PBEsol run on titanium-doped HfO₂ in the polar Pca2_1 phase, Ti on 6.25% of cation sites, Hf₃₀Ti₂O₆₄ SQS (one configuration), (001) film, in-plane strain 0% biaxial, single domain, long axis labelled 1, polarization axis labelled 3 with its sense taken from the fluorite parent (remark: not checked against measurements) finished: C44 = 88 GPa, C55 = 85 GPa, C66 = 130 GPa
optB88-vdW//rev-vdW-DF2 run on SiCl₃N(CH₃)₂ dissociation into N(CH₃)₂ and SiCl₃ on the Si-terminated (011) surface of IrSi (lattice axes b < a < c) (remark: the same calculation in rev-vdW-DF2 missed its lab check; only an estimate, as no saddle converged; further bonds break past the saddle) finished: Ea from the adsorbed reactant = 0.40 eV, transition-state energy relative to the gas-phase reactant = -0.73 eV
ωB97M(2)//PBE0-D3(BJ) run on gas-phase reaction MgCpCl → MgCp + Cl (remark: not checked against measurements) finished: bond dissociation energy at 298 K (as an enthalpy) = 461.0 kJ/mol
harmonic transition-state theory on r2SCAN+rVV10//rev-vdW-DF2 run on AlF₂I_ads → AlF₂_ads + I_ads on aluminum-terminated Al₃Ti(110) (remark: the same calculation in rev-vdW-DF2 missed its lab check on barriers) finished: log10 of the forward rate constant in s⁻¹ at 200 °C = 9.6, log10 of the forward rate constant in s⁻¹ at 300 °C = 10.2, log10 of the forward rate constant in s⁻¹ at 400 °C = 10.6, lg(k_rev/s⁻¹) at 300 °C, site-normalised, unit coverages = 11.9, log10 of the reactive sticking probability at 300 °C = 0.0
B2GP-PLYP-D3(BJ)//ωB97X-D3(BJ) run on gas-phase dissociative ionization e⁻ + GaMe3(NHMe2) → GaMe3 + HNMe2⁺ + 2 e⁻ (remark: not checked against measurements) finished: 0 K thermochemical threshold energy = 9.09 eV
transition-state theory on r2SCAN+rVV10 run on clean (0001) surface of ruthenium, H2 adsorbed on a full inhibitor layer of 3-hexyne (bound by hexyne → C6H9* + ½ H2; 3.2 per nm²), 1.57 nm² of surface per supercell (remark: this method missed its lab check on layers' densities and losses) finished: log10 of the prefactor of molecular desorption in s⁻¹ at 250 °C = 11.7, log10(k_des/s⁻¹) for molecular desorption at 150 °C = 12.1, log10(k_des/s⁻¹) for molecular desorption at 250 °C = 12.0, log10(k_des/s⁻¹) for molecular desorption at 350 °C = 11.9, log10(k_des/s⁻¹) for molecular desorption at 450 °C = 11.9
LAK on r2SCAN geometries run on amorphous GaZnO_x (Ga/Zn = 5/1), O atom (bonded to 2 Ga and 1 Zn; 3.69 Å from the defect) at interstitial H (charge +1; as a hydroxyl; nearest metals Ga at 2.5 Å, Ga at 2.5 Å, Zn at 2.6 Å, Zn at 2.9 Å and Ga at 3.1 Å) (remark: such values missed their lab check; a learned potential made the glass) finished: ¹⁷O quadrupolar coupling constant C_Q = 5.28 MHz
HSE06 run on c-Si, interstitial F atom paired with an interstitial C atom (Fᵢ–Cᵢ), charge 0, spin 1/2, about Cs symmetry, nucleus: F with 1 Si at 1.66 Å, part of the defect, 2.7 Å from the atom with the most spin (remark: sensitive to the k-mesh; rough, as it's sensitive to the k-mesh; in a test radical the isotropic part was over 25% off the all-electron value) finished: smallest-magnitude ¹⁹F HFC tensor principal component = -5.18 MHz, principal fluorine-19 hyperfine coupling of intermediate magnitude = -9.60 MHz, ¹⁹F hyperfine A-tensor eigenvalue with the largest absolute value = -9.69 MHz, core spin-polarization component of the ¹⁹F isotropic HFCC = 2.33 MHz
HSE06 on r2SCAN geometries run on melt-quenched amorphous InGaZnO₄ (quench rate 270 K/ps), In atom (bonded to 5 O; 3.52 Å from the defect) at an O vacancy holding two H (charge 0; as two H on metals; the missing O was bonded to 1 In, 1 Ga and 2 Zn; nearest metals Ga at 1.8 Å, Zn at 2.0 Å, In at 2.2 Å, Zn at 2.3 Å and In at 3.6 Å) (remark: such values missed their lab check, which had only other elements; a learned potential made the glass) finished: C_Q (e²qQ/h) of ¹¹⁵In = -124 MHz
PBEsol on r2SCAN geometries run on Ti₃AlC–monoclinic HfO₂–Ti₃AlC junction with all three layers (001)-oriented, mean line of the regular O atoms 3 to 5.5 Å from the metal in the monoclinic HfO2(001) in a stack (remark: one small model of the interface) finished: standard deviation of per-atom O 1s shifts in the initial-state approximation = 0.21 eV
RPBE run on pseudomorphic Au on clean ZrN(100) (remark: the same calculation in r2SCAN+rVV10 missed its lab check on wetting) finished: layer 1 addition energy per atom, relative to the equilibrium bulk metal (negative: wets) = 0.14 eV, layer 2 addition energy per atom, relative to the equilibrium bulk metal = 0.35 eV, layer 3 addition energy per atom, relative to the equilibrium bulk metal = -0.04 eV, excess surface energy of the monolayer-covered substrate over the bare substrate, bulk-metal reference = 0.21 J/m2, Eb(1 ML) = (E_slab + N E_atom − EML/slab)/N = 2.32 eV
r2SCAN+rVV10//rev-vdW-DF2 run on SiFI* → SiI* + F* on the Si-terminated C54-TiSi₂(111) surface (remark: not checked against measurements) finished: reaction energy with each species adsorbed separately = 0.31 eV
r2SCAN on r2SCAN+rVV10 geometries run on a free-standing (011) film of 12 cation layers cut from polar orthorhombic (Pca21) ZrO2, polar axis c, with 3 H2O taken up on each face and 1 × (H⁺ taken off on the positive face and H⁺ added on the negative face) per 38 Å² cell (remark: not checked against measurements; sensitive to the arrangement of H) finished: difference in vacuum energy level, positively poled face minus negatively poled face = 0.50 eV
PBEsol run on PdAl (space group No. 198), randomly placed Pd atoms on Al sites, c = 6.2/100 per lattice site, or 12% relative to Al sites only finished: RMS atomic displacement from lattice sites = 0.12 Å, largest principal strain against the perfect crystal at equal volume (in any cell, uncertain by up to 2 points) = 0.7 %
CCSD(T)//PBE0-D3(BJ) run on gas-phase reaction SnFCl3 → SnCl3 + F finished: bond dissociation energy at 298 K (as an enthalpy) = 452.5 kJ/mol
r2SCAN run on molecular O₂ at an interstitial site in a-In₂O₃, charge -2, as a peroxide ion, with O bonded to In at 2.16 Å, In at 2.22 Å, In at 2.62 Å, and O bonded to In at 2.20 Å, In at 2.23 Å (remark: a learned potential made the glass) finished: r(O–O) = 1.472 Å, highest harmonic vibrational frequency of the defect atoms (host fixed) = 864 1/cm, mean QTAIM charge of those O atoms = -0.70 e
r2SCAN+rVV10 run on titanium-doped Hf₀.₅Zr₀.₅O₂ in the polar Pca2_1 phase, Ti on 6.25% of cation sites, (001) growth plane, -3% biaxial strain, disorder represented by a single quasi-random Hf₁₅Zr₁₅Ti₂O₆₄ supercell finished: effective coordination number of oxygen = 3.4, mean bond length at O sites = 2.102 Å
r2SCAN+rVV10 run on Ga-doped polar orthorhombic Hf₀.₅Zr₀.₅O₂ (Pca2₁) with Ga on 6.25% of cation sites and charge-compensating vacancies on 1.56% of O sites, Hf₁₅Zr₁₅Ga₂O₆₃ SQS (one configuration), (111) film, in-plane strain +1% biaxial, single domain, long axis labelled 1, polarization axis labelled 3 with its sense taken from the fluorite parent (remark: not checked against measurements) finished: C44 = 75 GPa, C55 = 65 GPa, C66 = 103 GPa
r2SCAN on r2SCAN+rVV10 geometries run on pristine iridium (111) substrate, surface Ir atom (bonded to 9 Ir, and to C of the adsorbate; 0.1 Å above the adsorbate-free surface's top heavy atom; one of 2 alike) beside intact adsorbed RuCp2, surface coverage 0.98 nm⁻² (remark: partly dissociated, with a bond stretched by over 18%; at best metastable, as a reacted form is lower) finished: Q_Bader of Ir (ground state) = 0.08 e, Bader charge on Ir in the core-hole state, including the charge of the hole = -0.10 e
LC-ωPBE-D3(BJ)/SMD//B3LYP-D4 run on neutral Si–Sn bond hydrolysis in SiH₂(OH)–SnH₃ (SiGeSn cluster model) in water, direct pathway with no adduct intermediate, in pure water, 3 extra water molecules treated explicitly (remark: this method missed its lab check) finished: ΔGRC relative to isolated reactants (T = 25 °C) = 15.9 kJ/mol, free energy of activation for the first step (Si–O bond formation with Si–Sn bond scission and H transfer) measured from the separated reactants at 25 °C = 74.9 kJ/mol, Gibbs free energy of the intermediate (bond cleaved, new group on the central atom) relative to the separated reactants at 25 °C = 48.3 kJ/mol, ΔG‡(TS2, H transfer) measured from the separated reactants at 25 °C = 44.7 kJ/mol, ΔGPC relative to isolated reactants (T = 25 °C) = -65.3 kJ/mol
scalar-relativistic r2SCAN run on neutral In atom interacting with a neutral Lu atom in vacuum, lowest-energy state found, zero impact parameter, as a function of c.m. collision energy (remark: not checked against measurements) finished: distance of closest approach at 1 eV = 2.201 Å, distance of closest approach at 3 eV = 2.060 Å, distance of closest approach at 10 eV = 1.806 Å, distance of closest approach at 30 eV = 1.526 Å, distance of closest approach at 100 eV = 1.221 Å, distance of closest approach at 300 eV = 0.965 Å
harmonic transition-state theory on r2SCAN+rVV10//rev-vdW-DF2 run on Nb(CH₂)* → Nb* + CH₂* step on silicon-terminated NbSi₂(101̄2) (remark: the same calculation in rev-vdW-DF2 missed its lab check on barriers; the surface itself rearranges) finished: lg(k_rev/s⁻¹) at 300 °C, site-normalised, unit coverages = 4.5
detailed balance with unit sticking on optB88-vdW//rev-vdW-DF2 run on CH₃CCH on the (111) surface of molybdenum (remark: the same calculation in rev-vdW-DF2 missed its lab check on binding energies) finished: log10 k_des (s⁻¹) at 200 °C = -13.8, log10 k_des (s⁻¹) at 300 °C = -8.4, log10 k_des (s⁻¹) at 400 °C = -4.5
HSE06 ΔSCF run on SiO₂ on the polar planes of GaN, Ga atom (bonded to 3 N at 1.97 to 2.10 Å and 1 Ga at 2.67 Å; 1.8 Å from the defect's centre; 5.8 Å into the GaN from the interface at the Ga face (0001) of GaN) at an N vacancy (charge -1; 5.9 Å into the GaN from the interface at the N face (000-1) of GaN) in a stack (remark: atoms' shifts narrowly missed their lab check; one small model of the interface) finished: Ga 2p core-level shift relative to the mean binding energy inside defect-free GaN = -0.79 eV
r2SCAN+rVV10 run on (0001)-oriented β-Si₃N₄ surface functionalized with chlorine at 6.0 atoms/nm² and NH at 6.0 groups/nm², Mo(CO)6 adsorbed, 1.50 nm² of surface per supercell finished: shortest adsorbate–surface O–Cl distance (O of the adsorbate, Cl of the surface) = 3.37 Å, sum of the Bader net atomic charges over the adsorbed molecule = -0.02 e
HSE06 + Boltzmann transport with a constant mean free path run on MgNi₆Si₆ (space group No. 191), crystal structure from r2SCAN (remark: the same calculation in r2SCAN missed its lab check; so anisotropic that a polycrystal's value can lie far from the mean) finished: apparent Hall density at T = 295 K based on the magnitude of the average RH = 2.09 ×10²² cm⁻³, Hall mobility per nm of mean free path at 295 K = 2.01 cm²/Vs
r2SCAN+rVV10 run on initially bare cubic TaN(100), after adsorbing 2.6 O per nm², 0.77 nm² cell (remark: a rebuilt layer, which a real surface needn't reach; r2SCAN+rVV10's magnetism here may be an artefact; the starting surface has a lower form) finished: number of broken back bonds per cell = 2
r2SCAN+rVV10 run on Si₂N₂O in the amorphous state, reaction Si-N + HBr → Si-Br + H-N of one molecule with one Si-N bond, at one 1.75 Å bond picked as typical, with the attacked Si bonded to 2 O and 2 N, and the leaving N to 3 Si at angles of 131° and 132° to the bond, at the transition state (remark: a learned potential made the glass) finished: Si–N distance (attacked atom to leaving atom) = 2.51 Å, r(Si_attacked–Br_molecule) = 2.58 Å, interatomic distance between the reacting molecule's Br and the migrating H = 1.91 Å, distance d(N–H) between the leaving and transferred atoms = 1.06 Å
transition-state theory on ωB97M-V//r2SCAN+rVV10 run on amorphous SiO₂ with 4.1×10¹⁴ OH/cm², reaction O-[C5H15N2Si]* + Ru(EtCp)2 → O-Ru(EtCp)* + [C5H15N2Si]EtCp (Ru(EtCp)2 = bis(ethylcyclopentadienyl)ruthenium) at a full inhibitor layer of tris(dimethylamino)(methyl)silane (bound by SiMe(NMe2)3 + H* → SiC5H15N2* + C2H7N; 1.4 per nm²), 1.45 nm² slab cell, gas phase at 10 Pa (remark: not checked against measurements; from a constrained structure, not a true saddle; one patch of a glass that a learned potential made; the final products' energy is unknown; the slab has a lower form; with estimated vibrations) finished: log10 of the net rate per site in s⁻¹ at 150 °C, for this reaction in the absence of competing ones = -52.7, log10 of the net rate per site in s⁻¹ at 250 °C, for this reaction in the absence of competing ones = -43.2, log10 of the net rate per site in s⁻¹ at 350 °C, for this reaction in the absence of competing ones = -36.8
transition-state theory on optB88-vdW//r2SCAN+rVV10 run on amorphous Al₂O₃ with 7.2×10¹⁴ OH/cm², reaction butanal → C4H7O* + H* (as an enolate), 1.11 nm² slab cell, gas phase at 10 Pa (remark: r2SCAN+rVV10 missed its lab check on sticking probabilities; a by-product's leaving isn't counted; includes a surface proton's move; one patch of a glass that a learned potential made; the product can fall back, so it assumes a further step that takes 1 s; the slab has a lower form; with estimated vibrations) finished: log10 of the net rate per site in s⁻¹ at 150 °C, for this reaction in the absence of competing ones = -12.5, log10 of the net rate per site in s⁻¹ at 250 °C, for this reaction in the absence of competing ones = -12.9, log10 of the net rate per site in s⁻¹ at 350 °C, for this reaction in the absence of competing ones = -13.2, log10 of the net rate per site in s⁻¹ at 450 °C, for this reaction in the absence of competing ones = -13.4
r2SCAN run on amorphous InZnO_x (In/Zn = 1/3), O atom (bonded to 1 In and 3 Zn; 3.33 Å from the defect) at an O vacancy holding two H (charge +2; as one H on metal and a hydroxyl; the missing O was bonded to 2 In and 2 Zn; nearest metals Zn at 1.8 Å, Zn at 2.3 Å, In at 2.5 Å, In at 2.6 Å and Zn at 2.8 Å) (remark: such values missed their lab check; a learned potential made the glass) finished: ¹⁷O quadrupolar coupling constant C_Q = -2.48 MHz, quadrupole asymmetry parameter η = 0.88
optB88-vdW//rev-vdW-DF2 run on elementary step Hf(NH)Br₂* → HfNBr₂* + H* at the Hf/N-terminated (100) surface of HfN (remark: the same calculation in rev-vdW-DF2 missed its lab check; the program warned about an electronic state; the barrier may be too low, as DFT didn't follow the whole path) finished: Ea from the adsorbed reactant = 0.99 eV